Computed values

crystal; symmetry; case; method; remark; ionisation energy [eV]
Pb3CdSSe3; -; sheet; LDA; doubtful; 4.94
Ba2HfO4; I4/mmm; (001) surface, 13.3 Å film; revTPSS; -; 3.71
LiSb₃O₄Cl₂; Amm2, No. 38; (110) facet, film thickness 3.7 Å; r2SCAN; -; 5.85
YScInN₃; Pmmn, No. 59; (010) facet, film thickness 4.7 Å; HSE06; -; 4.27